[transition-state theory on rev-vdW-DF2//r2SCAN+rVV10 (no better than guessing on published processes)] bare W(110) versus 4H-SiC(0001), with one OH on each top Si atom, initial uptake of tetrakis(dimethylamido)hafnium after the inhibitor (dimethylamino)trimethylsilane (100 Pa; a full layer wherever it stays), precursor at 10 Pa (remark: this method missed its lab check on sticking probabilities; first steps on ideal surfaces, not a film's selectivity; this approach missed its lab check on selectivity; uptake on W(110) may be too high; uptake on hydroxylated SiC may be too high): decades of uptake selectivity, W(110) over hydroxylated SiC, at 150 °C = -13.4, decades of uptake selectivity, W(110) over hydroxylated SiC, at 250 °C = -10.7, decades of uptake selectivity, W(110) over hydroxylated SiC, at 350 °C = -8.9